Calculated properties

crystal & space group & case & functional & remark & isotropic component of the ⁵⁷Fe A tensor [MHz] & ⁵⁷Fe dipolar hyperfine parameter A$_{dip}$ (A∥ = A$_{iso}$ + 2A_dip) [MHz] \\
\hline
monoclinic HfO2 & P21/c & interstitial Fe, charge +3, spin 3/2, about Ci symmetry, nucleus: Fe with 4 O at 1.81 to 1.85 Å and 2 Hf at 2.58 to 2.59 Å, part of the defect and with the most spin & HSE & transition-metal guests' couplings missed their lab check; the orbital term is left out, and may be large & 1.42 & -5.61 \\
diamond cubic Si & Fd-3m & Zn on Si's site next to interstitial Fe, charge 0, spin 2, about Cs symmetry, nucleus: Fe with 1 Zn at 2.41 Å and 9 Si at 2.48 to 2.91 Å, part of the defect and with the most spin & PBEsol on HSE06 geometries & transition-metal guests' couplings missed their lab check; the orbital term is left out, and may be large & -7.58 & -0.66 \\